Computed values

With HSE06, we obtain for tetragonal Sr3Mg2 (101) (space group P4/mmm) (12.3 Å thick) a calculated band gap of 0.00 eV.

With PBEsol, we obtain for monoclinic Hf3Zr3NbN7 (space group Cm) a density of states within about 0.4 eV of the Fermi level of 0.321 states/eV per atom.

Calculations on a Nb-for-Si substitution (Nb_Si) in α-cristobalite silicon(IV) oxide (doped with 12.5% niobium) with PBEsol yield a net spin moment of the cell of 1 μB and a largest spin moment on one atom of 0.404 μB.

With r2SCAN, we obtain for tetragonal PdCuSn (001) (space group I4/mmm) (20.3 Å thick) a surface energy of 0.81 J/m².

With PBEsol, we obtain for a neutral Ni-on-Sb antisite defect (Ni_Sb) (4-fold site) in tetragonal La2IrNi4Sb3 (space group P-4m2) (simulation box of 30 atoms) a density of states within about 0.4 eV of the Fermi level of 0.877 states/eV per atom.

Calculations on trigonal MgCd5Se2Te4 (space group P3m1) with r²SCAN+rVV10 yield a calculated widest gap near the Fermi level of 0.871 eV and a calculated gap between filled and empty levels of 0.871 eV.

Calculations on tetragonal CaMnFeSi2 (100) (space group I-4m2) (5.8 Å thick) with BLYP yield a work function of 3.09 eV.

Calculations on orthorhombic CaPtNiGe2 (space group F222) with PBEsol yield a density of 8.399 g/cm³, a mean distance to the nearest neighbour of 2.578 Å and a mean distance from Ni to its 4 nearest neighbours of 2.429 Å.

Calculations on a Lu-for-Ba substitution (Lu_Ba) in monoclinic BaLaSi2 (space group P21/m) (1/8 substitution) with PBEsol yield a substitution energy of 0.49 eV.

With HISS, we obtain for hexagonal TiIr3 (space group P63/mmc) a calculated band gap of 0.00 eV.

Calculations on a neutral Co vacancy (14-fold site) in MnCo3Ga2 (space group Cmmm) (24-atom cell, from the pure elements) with PBEsol yield a defect formation energy of 0.89 eV.

With PBEsol, we obtain for orthorhombic BaSrMgZnN (space group Pmmm) a density of states within about 0.4 eV of the Fermi level of 0.649 states/eV per atom, a shear modulus (Hill average) of 24.60 GPa, a Young's modulus (Hill average) of 61.75 GPa, a Poisson's ratio (Hill average) of 0.255, a longitudinal speed of sound in a polycrystal of 4.136 km/s and a transverse speed of sound in a polycrystal of 2.372 km/s.

With HSE06, we obtain for a neutral Rh interstitial (Rh_i) in tetragonal SrRhGa6 (space group P4/mmm) (32-atom cell, μi = μi(pure element)) (remark: doubtful: it includes the strain energy of another functional's geometry) a defect formation energy of -0.86 eV.

Calculations on tetragonal V4Rh5 (100) (space group I4/mmm) (8.0 Å thick) with PBEsol yield a work function of 4.38 eV.

Calculations on monoclinic Mg3Cd3Zn2O8 (space group C2/m) with r²SCAN+D3(BJ) yield a calculated widest gap near the Fermi level of 1.776 eV and a calculated gap between filled and empty levels of 1.776 eV.

With SevenNet-0 (machine-learned potential), we obtain for Cu substituting for Ge in MnCo2Ge (space group Fm-3m) (1 in 8) a substitution energy of 1.35 eV.

Calculations on tetragonal YCoSi (100) (space group P4/nmm) (9.8 Å thick) with r2SCAN yield a work function of 3.34 eV.

With r²SCAN+rVV10, we obtain for the (100) surface of MgLa2Y (space group I-4m2) (7.4 Å film) a density of states within about 0.2 eV of the Fermi level of 1.350 states/eV per atom.

With r2SCAN, we obtain for a Re-for-Ag substitution (Re_Ag) in cubic silver tetracyanoborate (space group P-43m) (1/4 substitution) a calculated widest gap near the Fermi level of 1.188 eV.

With HSE06, we obtain for As substituting for P (site 3 of 4) in Ga2Al3P4Sb (space group Imm2) (1 in 12) a calculated widest gap near the Fermi level of 1.417 eV and a calculated gap between filled and empty levels of 1.417 eV.

Calculations on monoclinic cadmium metagermanate (001) (space group C2/c) (7.9 Å thick) with PBEsol yield a calculated band gap of 1.04 eV.

With LDA, we obtain for the (100) surface of TiMoVO6 (space group P42nm) (9.4 Å film) an electron affinity of 5.80 eV.

Calculations on a Ge-for-Se substitution (Ge_Se) in stannite-type copper zinc tin selenide (doped with 12.5% germanium) with r2SCAN yield a lattice constant a of 5.663 Å, a lattice constant c of 11.53 Å, a mean distance from the doped site to its 4 nearest neighbours of 2.465 Å and a change in volume per atom of -0.069 %.

Calculations on a Li-for-Mg substitution (Li_Mg) (site 1 of 2) in monoclinic Mg2Cd3ZnTe6 (space group Cm) (doped with 16.7% lithium) with HSE06 (remark: doubtful: the k-mesh, or the interpolation on it, may be too coarse) yield a calculated widest gap near the Fermi level of 2.070 eV.

With optB88-vdW, we obtain for a nanosheet of In2Sb4Se4Te5 (remark: doubtful) an electron affinity of 4.86 eV.

With r2SCAN, we obtain for orthorhombic TiCoAl4 (010) (space group Amm2) (3.9 Å thick) a surface energy of 1.60 J/m².

Calculations on an In-for-Ga substitution (In_Ga) in tetragonal V2RhGa (space group I4/mmm) (1/8 substitution) with HSE06 yield a density of states within about 0.4 eV of the Fermi level of 0.409 states/eV per atom.

With HSE06, we obtain for the (010) surface of Sr6S5Se (space group C2/m) (12.7 Å film) a surface energy of 0.88 J/m².

With LDA, we obtain for a neutral W vacancy (V_W) (next to 3 S and 3 Se) in trigonal W2SSeTe2 (space group P3m1) (simulation box of 24 atoms) a net spin moment of the cell of 0.000 μB and a largest spin moment on one atom of 0.000 μB.

Calculations on cubic Ca6HfO8 (space group Fm-3m) with LDA yield a hole mass (harmonic mean over directions) of 1.276 m_e.

Calculations on GaAl3N3P (space group Cm) with r2SCAN yield a calculated gap between filled and empty levels of 0.088 eV.

Calculations on tetragonal Rh4CoAl5 (space group P4/mmm) with PBEsol yield a bulk modulus of 208 GPa.